Formula	Case	Theory	Remark	Result
antipolar orthorhombic (Pbca) Hf0.5Zr0.5O2 with Mg on 3.12% of the cation sites, compensating vacancies on 1.56% of the O sites and uncompensated vacancies on 1.56% of the O sites	stress-free, one quasi-random Zr16Hf15MgO62 cell	r2SCAN+rVV10	-	effective coordination number of magnesium 5.9; average bond length l$_{av}$ of Mg 2.135 angstrom; effective coordination number of hafnium 6.7; average bond length l$_{av}$ of Hf 2.125 angstrom; effective coordination number of zirconium 6.6; average bond length l$_{av}$ of Zr 2.144 angstrom
monoclinic P21/c HfO$_2$ with 6.25% cation-site Mg doping and 3.12% of O sites vacant for charge compensation	Hf$_{30}$Mg$_2$O$_{62}$ SQS supercell, one configuration, matched to the polar phase's (111) plane at -2% biaxial strain, own lowest-energy orientation	r2SCAN+rVV10	the monoclinic phase is strongly distorted	effective coordination number of magnesium 5.2; average bond length l$_{av}$ of Mg 2.081 angstrom; effective coordination number of hafnium 6.4; average bond length l$_{av}$ of Hf 2.111 angstrom; effective coordination number of oxygen 3.3; average bond length l$_{av}$ of O 2.113 angstrom